DFT results

When C10H14CoN2O10P2 (P21/c) is calculated with r2SCAN+rVV10, the main component Vzz of the EFG tensor at N is 4.65 ×10²¹ V/m², the EFG asymmetry parameter η at the N site is 0.33, the magnitude of the N quadrupole coupling constant is 2.30 MHz, the highest pure quadrupole resonance frequency of nitrogen is 1.92 MHz, the main component Vzz of the EFG tensor at Co is 10.6 ×10²¹ V/m² and the EFG asymmetry parameter η at the Co site is 0.19.
We ran r2SCAN meta-GGA on hexagonal In3 Ti4 (P6₃/m) and found that its main component Vzz of the EFG tensor at In is 6.53 ×10²¹ V/m², its EFG asymmetry parameter η at the In site is 0.85, its magnitude of the In quadrupole coupling constant is 122 MHz and its highest pure quadrupole resonance frequency of indium is 19.1 MHz.
We ran r2SCAN meta-GGA on LaPdCuGe2 (I-4m2) and found that its main component Vzz of the EFG tensor at La is 0.90 ×10²¹ V/m², its EFG asymmetry parameter η at the La site is 0.00, its magnitude of the La quadrupole coupling constant is 4.50 MHz, its highest pure quadrupole resonance frequency of lanthanum is 0.965 MHz, its main component Vzz of the EFG tensor at Cu is 0.07 ×10²¹ V/m² and its EFG asymmetry parameter η at the Cu site is 0.00.
When trigonal Al2 La6 S14 Si1 (P3) is calculated with r2SCAN meta-GGA, the main component Vzz of the EFG tensor at Si is -0.67 ×10²¹ V/m² and the EFG asymmetry parameter η at the Si site is 0.00.
We ran r2SCAN+U on trigonal Co1 Nb2 O9 Ra3 (P3̄m1) and found that its main component Vzz of the EFG tensor at Co is 9.10 ×10²¹ V/m², its EFG asymmetry parameter η at the Co site is 0.09, its magnitude of the Co quadrupole coupling constant is 92.4 MHz, its highest pure quadrupole resonance frequency of cobalt is 19.8 MHz, its main component Vzz of the EFG tensor at Nb is 0.91 ×10²¹ V/m² and its EFG asymmetry parameter η at the Nb site is 0.21.
We ran r2SCAN+rVV10 on triclinic K1 Rb1 S1 Se2 Sn1 (P1̄) and found that its main component Vzz of the EFG tensor at Rb is -2.94 ×10²¹ V/m², its EFG asymmetry parameter η at the Rb site is 0.71, its magnitude of the Rb quadrupole coupling constant is 9.48 MHz, its highest pure quadrupole resonance frequency of rubidium is 5.12 MHz, its main component Vzz of the EFG tensor at K is 0.75 ×10²¹ V/m² and its EFG asymmetry parameter η at the K site is 0.34.
When orthorhombic Mn1 O3 Ti1 (Cmcm) is calculated with r2SCAN+U, the main component Vzz of the EFG tensor at Mn is -3.24 ×10²¹ V/m², the EFG asymmetry parameter η at the Mn site is 0.31, the magnitude of the Mn quadrupole coupling constant is 25.8 MHz, the highest pure quadrupole resonance frequency of manganese is 7.60 MHz, the main component Vzz of the EFG tensor at Ti is -1.56 ×10²¹ V/m² and the EFG asymmetry parameter η at the Ti site is 0.54.
We ran r2SCAN+rVV10 on orthorhombic NH₄CH₂NS₂ (Pca2₁) and found that its main component Vzz of the EFG tensor at C is 3.21 ×10²¹ V/m² and its EFG asymmetry parameter η at the C site is 0.15.